First-principles data

crystal & symmetry & system & method & total energy with respect to the P-6m2 configuration with 33% unlike-atom pairs [meV/atom] \\
\hline
In2SeS & P-3m1 & P3m1 order with 0% unlike pairs & PBE+D3(BJ) & -0.732 \\
trigonal Ga2SeS & P3m1 & P3m1 order with 33% unlike pairs & PBE+D3(BJ) & 0.078 \\